Computed values

[r2SCAN on r2SCAN+rVV10 geometries] hydroxylated (1̄11) surface of monoclinic HfO₂ with 2.3 terminal and 2.3 bridging OH groups per nm², surface Hf atom (bonded to 6 O, and to F of the adsorbate; 1.6 Å below the adsorbate-free surface's top heavy atom; one of 2 alike) beside intact adsorbed MoF6, at a coverage of 0.76/nm² (remark: partly dissociated, with a bond stretched by over 18%): Bader charge of Hf (ground state) = 2.69 e, Bader charge of Hf (with the core hole, counting its charge) = 2.87 e
[r2SCAN on r2SCAN+rVV10 geometries] NH₂- and NH-covered beta-phase Si₃N₄(0001) (6.0 and 6.0 per nm², respectively), Hf atom (in C12H27HfO3; bonded to 3 O, and to 2 N of the surface) of the adsorbed product of the step N-H* + Hf(OtBu)4 → N-Hf(OtBu)3* + tBuOH, at a coverage of 0.67/nm² (remark: the product may have lower forms): Bader charge of Hf (ground state) = 2.54 e, Bader charge of Hf (with the core hole, counting its charge) = 2.64 e, adsorbate's gain of Bader electrons with the core hole (which overstates the charge transfer) = 0.34
[DFT (r2SCAN)] HZO in Pc, monoclinic, oxygen divacancy (V_O–V_O), polar orthorhombic structure, (001) planes alternately occupied by hafnium and zirconium, +2 charge state, first oxygen site having 2 Hf neighbors at 2.04–2.13 Å and 1 Zr at 2.17 Å, the second having 2 Hf at 2.12–2.24 Å and 2 Zr at 2.15–2.26 Å (remark: the vacancy's electrons may be shared out unevenly): Bader charge of Hf (one atom 1.3 Å from the defect's centre) = 2.22 e, Bader charge of O (one atom 1.7 Å from the defect's centre) = -1.37 e, Bader charge of O (one atom 1.8 Å from the defect's centre) = -1.37 e, Bader charge of O (one atom 2.7 Å from the defect's centre) = -1.32 e, Bader charge of O (one atom 2.9 Å from the defect's centre) = -1.34 e, Bader charge of Zr (one atom 2.9 Å from the defect's centre) = 2.55 e